{"formula": "orthorhombic MnW₃B₈", "sg": "Fmmm", "xc": "MACE-MPA-0 (machine-learned potential)", "remark": "not the ground state; doubtful: the cell and its end members may not have kept one structure", "MnB₂–WB₂ mixing energy (P6/mmm endmembers as reference) [meV per atom]": -36.25}
{"formula": "orthorhombic MnWB₄", "sg": "Immm", "xc": "OFR2", "remark": "doubtful: the cell and its end members may not have kept one structure", "MnB₂–WB₂ mixing energy (P6/mmm endmembers as reference) [meV per atom]": -1.531}